VCrFe4Pt18 (I4/mmm), -2.4% equibiaxial strain in (001)
functional: PET-OMat-S (machine-learned potential)
remark: not the ground state
E_strain: 14.32 meV atom⁻¹
half-trace of the in-plane stress tensor (compression negative): -7.197 GPa

ordered Hf0.25Zr0.25Ti0.5Se2, nanosheet, +1% in-plane uniaxial strain perpendicular to the shortest lattice vector
functional: DFT-PBEsol
E_strain: 0.631 meV atom⁻¹
uniaxial membrane stress (negative in compression): 0.694 N/m

PbMg2Se2Te (Immm), +1.5% [001] uniaxial strain
functional: MACE-MPA-0 (machine-learned potential)
E_strain: 1.239 meV atom⁻¹
applied uniaxial stress (σ > 0 for tension): 1.006 GPa

Ta2Co2Al (P4/mbm), (001) biaxial strain, ε_∥ = +3%, ε_⊥ = 0
functional: DFT-PBEsol
remark: doubtful
E_strain: 33.63 meV atom⁻¹

ordered Sr0.5Ca0.5Mg2O3 (C2/m), +1% equibiaxial strain in (001)
functional: PET-MAD-S 1.6 (machine-learned potential)
E_strain: 2.041 meV atom⁻¹
half-trace of the in-plane stress tensor (compression negative): 2.732 GPa

CaMn2O5 (Pmmn), +2% uniaxial strain along [001]
functional: SevenNet-0 (machine-learned potential)
E_strain: 1.359 meV atom⁻¹
applied uniaxial stress (σ > 0 for tension): 1.865 GPa

Gd2BiO2 (I4/mmm), [001], [100] shear strain component = +3%
functional: PET-OMat-S (machine-learned potential)
E_strain: 1.424 meV atom⁻¹
tangential stress: 0.724 GPa

Cu4Zn5 (I4/mmm), +1% equibiaxial strain in (001)
functional: DFT-PBEsol
remark: doubtful
E_strain: 0.367 meV atom⁻¹